Simulation summary

* CsRbMoSe4 [P21/m]: r2SCAN+rVV10 electric field gradient Vzz at Cs -2.35 ×10²¹ V/m², quadrupole asymmetry parameter for cesium 0.82, magnitude of CQ(Cs) 0.195 MHz, highest zero-field quadrupole resonance frequency of the Cs nuclei 0.039 MHz, electric field gradient Vzz at Rb 2.50 ×10²¹ V/m², quadrupole asymmetry parameter for rubidium 0.74
* Fe3NiSb4 [P2/m, No. 10]: r2SCAN meta-GGA magnetic moment per atom 0.00 μ_B/atom
* Ca2Ir3ZnAl4 [P-4m2, No. 115]: r2SCAN meta-GGA ħω_p (intraband, unscreened) 4.22 eV, smallest eigenvalue of the unscreened plasma frequency tensor 3.32 eV, lowest-energy plasmon 15.63 eV, plasmonic quality factor −ε1/ε2 at 633 nm 0.71, absorptance averaged over the solar spectrum in the opaque limit 34 %, T_lum (film thickness 10 nm) 30 %
* LiTaMo2O6 [R3, No. 146]: r2SCAN+U in-plane electron effective mass m*ab 4.8 m_0, electron effective mass along c 10 m_0